Computed values

Within DFT-PBEsol, Na2MgSiTe4 [#121] is found to have a lowest optical phonon frequency at Γ (imaginary shown as negative) of 54.99 cm⁻¹.
HfTi2C3 [#164] (pressurized to 15 GPa) was studied in DFT-PBEsol, where its volumetric strain equals -6.461 %.
Within DFT (LDA), Hf2Mn3Ga [#166] (under biaxial strain of +0.5% in the (0001) plane) is found to have an average volume per atom of 13.7 Å³ per atom.
BaAuO2 [#12] was studied in DFT-r2SCAN, where its Hill shear modulus equals 26.36 GPa, its aggregate Young's modulus Y (VRH) equals 71.49 GPa, its Voigt-Reuss-Hill Poisson ratio ν_VRH equals 0.356, its speed of sound (longitudinal, polycrystalline) equals 3.741 km s⁻¹ and its aggregate shear-wave velocity VS equals 1.769 km s⁻¹.
Within DFT-PBEsol, Nb3MoRu2 [P4/mmm] is found to have a ΔHf of -0.20 eV/atom.
Within MACE-MPA-0 (machine-learned potential), SrCu2SiSe4 [#121] is found to have a lowest optical phonon frequency at Γ (imaginary shown as negative) of 27.97 cm⁻¹.
Li8Al [#139] (at the lattice parameters of Ag8Al) was studied in DFT-r2SCAN, where its mean NN distance equals 2.815 Å and its avg. NN distance at the Li site (12 neighbors) equals 2.893 Å.
Nb6CN5 [#155] was studied in PET-OMat-S (machine-learned potential), where its Hill shear modulus equals 201.1 GPa, its aggregate Young's modulus Y (VRH) equals 493.7 GPa, its elastic stiffness constant C11 equals 548.4 GPa, its elastic stiffness constant C12 equals 173.3 GPa, its elastic stiffness constant C13 equals 138.7 GPa and its elastic stiffness constant C33 equals 732.9 GPa.
Within PET-OMat-S (machine-learned potential), AgPdSn [#44] is found to have an average volume per atom of 18.7 Å³ per atom.
NbTiS4 [P-1] was studied in vdW-DF2, where its density of states N(E) averaged over approximately EF ± 0.4 eV equals 0.603 states/eV per atom.
ordered BeSe0.25Te0.75 [#115] was studied in PET-OMAD-S (machine-learned potential), where its elastic stiffness constant C44 equals 52.29 GPa, its Voigt-Reuss-Hill Poisson ratio ν_VRH equals 0.229, its speed of sound (longitudinal, polycrystalline) equals 4.872 km s⁻¹, its aggregate shear-wave velocity VS equals 2.889 km s⁻¹ and its Debye temperature ΘD from the average sound velocity equals 346.6 K.
Within DFT-r2SCAN, Y4SbP2Se [P2/m] is found to have an average volume per atom of 24.8 Å³ per atom.